Computed values

DFT (r2SCAN) predicts that a (100)-oriented TlLu2F7 surface (Cmmm, orthorhombic) (3.4 Å thick) has an ionization potential (IP) of 8.69 eV.
DFT (LDA) gives a (100)-oriented Zn2MgTe3 surface (I-4m2, tetragonal) (8.7 Å thick) an ionization potential (IP) of 5.61 eV.
DFT (LDA) gives a (100)-oriented BaSbO2Cl surface (Cmcm, orthorhombic) (11.6 Å thick) an ionization potential (IP) of 5.29 eV.
r2SCAN+rVV10 predicts that the V(Br) (q = 0) defect (next to 1 Ca and 2 Pb) in a sheet of PbCa2Br6 (cell size N_atoms = 27) (remark: doubtful) has an ionization potential (IP) of 5.13 eV.
DFT (PBEsol) predicts that a (010)-oriented BaO6Cl2 surface (Fdd2, orthorhombic) (6.7 Å thick) has an ionization potential (IP) of 7.27 eV.
hybrid DFT (HSE06) gives the (001) face of HfS2 (hafnium disulphide) (Fd-3m, cubic) (5.1 Å thick) an ionization potential (IP) of 6.56 eV.
hybrid DFT (HSE06) gives the (100) surface of HgZn4STe4 (Imm2) (4.3 Å film) an ionization potential (IP) of 6.00 eV.
DFT (PBEsol) gives a (11-20)-oriented HgZrS2 surface (R-3m, rhombohedral) (3.6 Å thick) an ionization potential (IP) of 4.92 eV.
TASK gives a (001)-oriented HfAg2BaSe4 surface (I222, orthorhombic) (12.8 Å thick) an ionization potential (IP) of 5.14 eV.
rVV10 predicts that the (11-20) surface of Al2C (P63/mmc) (9.3 Å film) has an ionization potential (IP) of 4.21 eV.
DFT (r2SCAN) predicts that a (11-20)-oriented NaBC surface (P63/mmc, hexagonal) (4.2 Å thick) has an ionization potential (IP) of 3.34 eV.
HISS+SOC predicts that the (100) surface of InGa4AsSb4 (Imm2) (4.3 Å film) has an ionization potential (IP) of 5.50 eV.